Computed values

Formula  Case  Method  Remark  Mean ICOHP of the intact back bonds to Ge, Si before the modification (surface Si bonded to 1 Cl of the added atoms) [eV]  Mean ICOHP of the intact back bonds to Ge, Si after the modification (surface Si bonded to 1 Cl of the added atoms) [eV]
Si0.5Ge0.5(100), with OH on each dimer's Si and H on its Ge, on alternate sides of the row, after replacing 2.4 OH per nm² by Cl  periodic surface cell, 1.23 nm² in area  r2SCAN+rVV10  from a provisional projection; one random arrangement of the alloy  -5.36  -5.29